We ran PBEsol+DMFT at 600 K with a fixed double counting, paramagnetic on Ti₅Sn (Cmmm) and found that its paramagnet's gap by DMFT is 0.0 eV, its mass enhancement by DMFT is 1.33, its electronic heat capacity coefficient γ by DMFT, per formula unit is 18.8 mJ/(mol K²), its largest instantaneous local moment along one axis by DMFT is 1.73 μB and its paramagnet's largest lasting local moment along one axis by DMFT is 0.54 μB. We ran PBEsol+DMFT at 600 K with a fixed double counting, paramagnetic on Tb₂W₂C₃ (C2/m) (remark: 4f levels left out; 4f moments left out) and found that its paramagnet's gap by DMFT is 0.0 eV, its mass enhancement by DMFT is 1.04, its electronic heat capacity coefficient γ by DMFT, per formula unit is 4.2 mJ/(mol K²), its largest instantaneous local moment along one axis by DMFT is 1.70 μB and its paramagnet's largest lasting local moment along one axis by DMFT is 0.06 μB.